First-principles data

tetragonal Ga<sub>2</sub>Se<sub>3</sub> in I4<sub>1</sub>md, No. 109, under biaxial strain of +1.2% in the (001) plane / PBEsol+D3(BJ) / E<sub>strain</sub>: 1.689 meV per atom / average in-plane stress (tensile positive): 0.917 GPa
trigonal ScGaAlN<sub>3</sub> in P3m1, No. 156, uniaxially strained by +0.5% along [1-100] / r²SCAN / E<sub>strain</sub>: 0.267 meV per atom / σ<sub>uniaxial</sub> (tensile > 0): 1.921 GPa
tetragonal Cu<sub>2</sub>HgPbS<sub>4</sub> in I-42m, No. 121, under biaxial strain of +2% in the (001) plane / PET-OMat-S (machine-learned potential) / E<sub>strain</sub>: 2.975 meV per atom / average in-plane stress (tensile positive): 1.027 GPa
orthorhombic GaO in Immm, No. 71, (001) biaxial strain, ε<sub>∥</sub> = +4.5%, ε<sub>⊥</sub> = 0 / GFN1-xTB (tight binding) (remark: doubtful: it relaxed to a cell whose proportions differ from the given one's by over 8%) / E<sub>strain</sub>: 31.79 meV per atom / average in-plane stress (tensile positive): 7.173 GPa
monoclinic Li<sub>2</sub>Mg<sub>2</sub>TlGaO<sub>6</sub> in C2, No. 5, under biaxial strain of +0.75% in the (001) plane / MACE-MPA-0 (machine-learned potential) / E<sub>strain</sub>: 0.881 meV per atom / average in-plane stress (tensile positive): 1.802 GPa
monoclinic LaAuSe<sub>2</sub> in C2/m, No. 12, (001) biaxial strain, ε<sub>∥</sub> = -3%, ε<sub>⊥</sub> = 0 / SevenNet-0 (machine-learned potential) / E<sub>strain</sub>: 14.51 meV per atom / average in-plane stress (tensile positive): -2.656 GPa
tetragonal MgAg<sub>2</sub>Cu in I4/mmm, No. 139, under biaxial strain of -1.2% in the (110) plane / PET-OMAD-S (machine-learned potential) / E<sub>strain</sub>: 2.239 meV per atom / average in-plane stress (tensile positive): -1.902 GPa
orthorhombic Sr<sub>2</sub>Mg<sub>3</sub>O<sub>5</sub> in Immm, No. 71, uniaxially strained by +1.6% along [001] / SevenNet-l3i5+D3(BJ) (machine-learned potential) / E<sub>strain</sub>: 1.813 meV per atom / σ<sub>uniaxial</sub> (tensile > 0): 2.755 GPa
Mg4ZnO5 in Immm, -3% biaxial strain in the (010) plane / GGA-PBEsol / E<sub>strain</sub>: 19.54 meV per atom / average in-plane stress (tensile positive): -11.65 GPa
tetragonal GaAl<sub>2</sub>PAs<sub>2</sub> in I-4m2, No. 119, uniaxially strained by +2% along [001] / vdW-DF3-opt1 / E<sub>strain</sub>: 2.164 meV per atom / σ<sub>uniaxial</sub> (tensile > 0): 1.609 GPa
orthorhombic Ca<sub>2</sub>PF in Pmmn, No. 59, under biaxial strain of +1% in the (001) plane / MS1 / E<sub>strain</sub>: 1.387 meV per atom / average in-plane stress (tensile positive): 1.106 GPa
hexagonal NaAcSbH in P-6m2, No. 187, uniaxially strained by +2% along [0001] / GGA-PBEsol / E<sub>strain</sub>: 2.329 meV per atom / σ<sub>uniaxial</sub> (tensile > 0): 1.615 GPa
rhombohedral In<sub>5</sub>Al<sub>2</sub>P<sub>4</sub>As<sub>3</sub> in R3m, No. 160, under biaxial strain of +0.8% in the (0001) plane / GFN1-xTB (tight binding) / E<sub>strain</sub>: 1.092 meV per atom / average in-plane stress (tensile positive): 0.843 GPa
orthorhombic V<sub>2</sub>MoO<sub>8</sub> in Cmm2, No. 35, uniaxially strained by -1% along [100] / r²SCAN / E<sub>strain</sub>: 0.840 meV per atom / σ<sub>uniaxial</sub> (tensile > 0): -2.021 GPa
CaBiS2Br in C2/m, +2% biaxial strain in the (010) plane / MACE-MPA-0 (machine-learned potential) / E<sub>strain</sub>: 3.418 meV per atom / average in-plane stress (tensile positive): 0.913 GPa
tetragonal Ge<sub>5</sub>Si in I-4m2, No. 119, under biaxial strain of +0.8% in the (001) plane / GGA-PBEsol / E<sub>strain</sub>: 1.171 meV per atom / average in-plane stress (tensile positive): 1.044 GPa
B3 ZnO, uniaxially strained by -1.6% along [110] / mBEEF / E<sub>strain</sub>: -0.441 meV per atom / σ<sub>uniaxial</sub> (tensile > 0): -1.634 GPa
orthorhombic Cd<sub>2</sub>Hg<sub>3</sub>S<sub>3</sub>Se<sub>2</sub> in Imm2, No. 44, under biaxial strain of -1.2% in the (001) plane / GGA-PBEsol / E<sub>strain</sub>: 1.057 meV per atom / average in-plane stress (tensile positive): -0.537 GPa
trigonal Ba<sub>3</sub>OS<sub>2</sub> in P-3m1, No. 164, uniaxially strained by +1.6% along [1-100] / r²SCAN / E<sub>strain</sub>: 1.012 meV per atom / σ<sub>uniaxial</sub> (tensile > 0): 0.696 GPa
monoclinic CaMg<sub>5</sub>Se<sub>6</sub> in C2/m, No. 12, (100) biaxial strain, ε<sub>∥</sub> = +1%, ε<sub>⊥</sub> = 0 / GGA-PBEsol / E<sub>strain</sub>: 1.919 meV per atom / average in-plane stress (tensile positive): 1.428 GPa
trigonal Al<sub>2</sub>BAs<sub>3</sub> in P3m1, No. 156, uniaxially strained by +1% along [0001] / N12 / E<sub>strain</sub>: 1.036 meV per atom / σ<sub>uniaxial</sub> (tensile > 0): 1.795 GPa
hexagonal BiTeF in P6<sub>3</sub>mc, No. 186, under biaxial strain of +2% in the (0001) plane / GGA-PBEsol / E<sub>strain</sub>: 4.730 meV per atom / average in-plane stress (tensile positive): 1.385 GPa
alpha-ZnP<sub>2</sub>, under biaxial strain of +2% in the (001) plane / r²SCAN / E<sub>strain</sub>: 7.002 meV per atom / average in-plane stress (tensile positive): 2.786 GPa
rhombohedral CdMgSSe in R3m, No. 160, under biaxial strain of +1.5% in the (0001) plane / r²SCAN / E<sub>strain</sub>: 3.392 meV per atom / average in-plane stress (tensile positive): 1.391 GPa
rhombohedral graphite (C), under biaxial strain of -0.8% in the (0001) plane / SCAN+rVV10 / E<sub>strain</sub>: 4.844 meV per atom / average in-plane stress (tensile positive): -10.81 GPa
B3 MgTe, uniaxially strained by +2% along [001] / LAK / E<sub>strain</sub>: 1.137 meV per atom / σ<sub>uniaxial</sub> (tensile > 0): 0.543 GPa
2H-CuAlO<sub>2</sub> in P6<sub>3</sub>/mmc, No. 194, (10-10) biaxial strain, ε<sub>∥</sub> = +1.6%, ε<sub>⊥</sub> = 0 / MACE-MPA-0 (machine-learned potential) / E<sub>strain</sub>: 7.166 meV per atom / average in-plane stress (tensile positive): 6.630 GPa
PtS in P42/mmc, -1% uniaxial strain along [100] / GGA-PBEsol / E<sub>strain</sub>: 0.870 meV per atom / σ<sub>uniaxial</sub> (tensile > 0): -1.519 GPa
tetragonal La<sub>6</sub>MnZnN<sub>2</sub> in I4/mmm, No. 139, under biaxial strain of -2.4% in the (110) plane / r²SCAN (remark: doubtful) / E<sub>strain</sub>: 7.717 meV per atom / average in-plane stress (tensile positive): -2.006 GPa
rock salt GaN, under biaxial strain of -3% in the (111) plane / GFN1-xTB (tight binding) / E<sub>strain</sub>: 14.98 meV per atom / average in-plane stress (tensile positive): -7.639 GPa
In2Al2PAs3 in P-4m2, +2% biaxial strain in the (110) plane / rev-vdW-DF2 / E<sub>strain</sub>: 5.476 meV per atom / average in-plane stress (tensile positive): 1.671 GPa
Cs2Pd2PtSe4 in Fmmm, -1.5% biaxial strain in the (010) plane / r2SCAN+D3(BJ) / E<sub>strain</sub>: 1.553 meV per atom / average in-plane stress (tensile positive): -0.594 GPa